We ran r2SCAN+rVV10 on MnTeS (space group P3m1) and found that its S 3p PDOS per atom integrated over occupied states is 4.7 and its S 3p-band center vs. E_F (occupied states) is -3.40 eV.
We ran r2SCAN+rVV10 on ReO3F (space group P2/c, No. 13) and found that its Re 5d PDOS per atom integrated over occupied states is 3.8, its VBM-referenced center of mass of the occupied Re 5d partial DOS is -4.16 eV, its O 2p PDOS per atom integrated over occupied states is 4.5, its VBM-referenced center of mass of the occupied O 2p partial DOS is -2.03 eV, its F 2p PDOS per atom integrated over occupied states is 5.6 and its VBM-referenced center of mass of the occupied F 2p partial DOS is -2.44 eV.
When Mn2YbGe2 (space group I4/mmm, No. 139) is calculated with r²SCAN, the Ge 4s PDOS per atom integrated over occupied states is 1.3, the Ge 4s-band center vs. E_F (occupied states) is -9.33 eV, the Ge 4p PDOS per atom integrated over occupied states is 3.3 and the Ge 4p-band center vs. E_F (occupied states) is -3.26 eV.
We ran r²SCAN on CaNb2O11P2 (space group C2/c, No. 15) and found that its Nb 4d PDOS per atom integrated over occupied states is 2.5, its VBM-referenced center of mass of the occupied Nb 4d partial DOS is -3.94 eV, its P 3p PDOS per atom integrated over occupied states is 1.0, its VBM-referenced center of mass of the occupied P 3p partial DOS is -4.96 eV, its O 2p PDOS per atom integrated over occupied states is 5.0 and its VBM-referenced center of mass of the occupied O 2p partial DOS is -2.58 eV.
We ran r²SCAN on AlMgLa4 (space group C2/m, No. 12) and found that its La 5d PDOS per atom integrated over occupied states is 2.4, its La 5d-band center vs. E_F (occupied states) is -1.19 eV, its La 4f PDOS per atom integrated over occupied states is 0.1, its La 4f-band center vs. E_F (occupied states) is -0.73 eV, its Al 3p PDOS per atom integrated over occupied states is 2.0 and its Al 3p-band center vs. E_F (occupied states) is -1.50 eV.
We ran r2SCAN+U on Fe4Ac3SrO12 (space group Amm2, No. 38) and found that its Fe 3d PDOS per atom integrated over occupied states is 5.6, its Fe 3d-band center vs. E_F (occupied states) is -6.00 eV, its Ac 6d PDOS per atom integrated over occupied states is 1.1, its Ac 6d-band center vs. E_F (occupied states) is -3.34 eV, its Ac 5f PDOS per atom integrated over occupied states is 0.4 and its Ac 5f-band center vs. E_F (occupied states) is -3.03 eV.
We ran r²SCAN on LaPdAuAl2 (space group P4/nmm) and found that its Au 5d PDOS per atom integrated over occupied states is 9.6, its Au 5d-band center vs. E_F (occupied states) is -5.21 eV, its Al 3p PDOS per atom integrated over occupied states is 2.2 and its Al 3p-band center vs. E_F (occupied states) is -2.69 eV.
We ran r²SCAN on Sb6O13 (space group Imm2, No. 44) and found that its Sb 5s PDOS per atom integrated over occupied states is 1.0, its VBM-referenced center of mass of the occupied Sb 5s partial DOS is -7.29 eV, its Sb 5p PDOS per atom integrated over occupied states is 1.2, its VBM-referenced center of mass of the occupied Sb 5p partial DOS is -4.50 eV, its O 2p PDOS per atom integrated over occupied states is 5.0 and its VBM-referenced center of mass of the occupied O 2p partial DOS is -2.73 eV.
We ran r²SCAN on InSc2Y (space group P4/mmm, No. 123) and found that its In 5p PDOS per atom integrated over occupied states is 2.8 and its In 5p-band center vs. E_F (occupied states) is -1.81 eV.
When In3MoHf4 (space group P4/mmm, No. 123) is calculated with r²SCAN, the Hf 5d PDOS per atom integrated over occupied states is 3.0, the Hf 5d-band center vs. E_F (occupied states) is -2.05 eV, the Mo 4d PDOS per atom integrated over occupied states is 5.4, the Mo 4d-band center vs. E_F (occupied states) is -1.93 eV, the In 5s PDOS per atom integrated over occupied states is 1.1 and the In 5s-band center vs. E_F (occupied states) is -6.44 eV.
We ran r2SCAN+U on MnFe3V2P6O24 (space group P1, No. 1) and found that its Mn 3d PDOS per atom integrated over occupied states is 4.9, its VBM-referenced center of mass of the occupied Mn 3d partial DOS is -3.59 eV, its Fe 3d PDOS per atom integrated over occupied states is 5.6, its VBM-referenced center of mass of the occupied Fe 3d partial DOS is -6.19 eV, its V 3d PDOS per atom integrated over occupied states is 3.0 and its VBM-referenced center of mass of the occupied V 3d partial DOS is -2.11 eV.
We ran r²SCAN on Ca2BN2Cl (space group Pnma, No. 62) and found that its B 2p PDOS per atom integrated over occupied states is 1.5, its VBM-referenced center of mass of the occupied B 2p partial DOS is -2.56 eV, its N 2p PDOS per atom integrated over occupied states is 4.5, its VBM-referenced center of mass of the occupied N 2p partial DOS is -1.84 eV, its Cl 3p PDOS per atom integrated over occupied states is 5.7 and its VBM-referenced center of mass of the occupied Cl 3p partial DOS is -3.60 eV.